Simulation summary

According to DFT-PBEsol, FeCoPt in Imm2, orthorhombic has a net magnetization of 1.57 μ_B/atom.
According to revPBE, Mn2HgS3 in Imm2, orthorhombic has a net magnetization of 1.67 μ_B/atom.
According to DFT (LDA), iron monoboride in Pnma, orthorhombic has a net magnetization of 0.58 μ_B/atom. As measured, FeB (Pnma) has a saturation moment per atom of 0.56 μB (extrapolated to 0 K).
According to DFT-PBEsol, a (110) slab of CoAgAl2 in P4/mmm, tetragonal (6.1 Å thick layer) has a net magnetization of 0.09 μ_B/atom.
According to DFT-r2SCAN, a (100) film of TiNbO4 (about 13 Å thick ({110} on the underlying tetragonal axes), with S for the outermost O) has a net magnetization of 0.09 μ_B/atom.
According to DFT (LDA), nickel in Fm-3m, cubic has a net magnetization of 0.62 μ_B/atom. As measured, it has a saturation moment per atom of 0.6 μB (bulk).
At the WC level, the (111) surface of L12 Ni3Fe in Pm-3m (6.0 Å film) shows a net magnetization of 1.21 μ_B/atom.
At the DFT-PBE level, a (100) film of WMoSi4 (about 9 Å thick ({110} on the underlying tetragonal axes), with V for the outermost Mo) shows a net magnetization of 0.13 μ_B/atom.
At the DFT-PBE level, the (001) surface of MnFeGe2 in P21 (4.7 Å film) shows a net magnetization of 1.19 μ_B/atom.
At the DFT-r2SCAN level, MnCoAlIn in Imma shows a net magnetization of 1.11 μ_B/atom.
At the DFT-PBE level, Fe2PtNi in Pmmm shows a net magnetization of 1.64 μ_B/atom.
According to DFT-r2SCAN, a (110) slab of Ru2FePb in Fm-3m, cubic (6.6 Å thick layer) has a net magnetization of 1.33 μ_B/atom.
At the DFT-PBE level, FeCo2Ni2 in C2/m, monoclinic shows a net magnetization of 1.44 μ_B/atom.
At the PW91 level, a (111) slab of L12 PtNi3 in Pm-3m, cubic (4.2 Å thick layer) (remark: doubtful) shows a net magnetization of 0.66 μ_B/atom.
According to DFT-PBE, Li2MnCoAs2 in P-4m2, tetragonal (remark: doubtful) has a net magnetization of 0.25 μ_B/atom.
At the r2SCAN+rVV10 level, a (001) slab of Co2Cu in P2/m, monoclinic (6.1 Å thick layer) shows a net magnetization of 1.21 μ_B/atom.